Simulation summary

Crystal & Case & Functional & Shortest Sb-Sb distance in the cluster [Å] & min. distance to a surface germanium atom [Å] & q_B(cluster) [e] & sum of the Hirshfeld spin moments of the cluster atoms [μ_B] & Adhesion energy relative to the free cluster frozen in its supported geometry (positive = bound) [eV] \\
\hline
a 6-atom Sb cluster on bare Ge(100), with buckled dimers (p(2×2)) & lowest flat-lying form & r2SCAN+rVV10 & 2.85 & 2.65 & 0.24 & 0.0 & 10.14 \\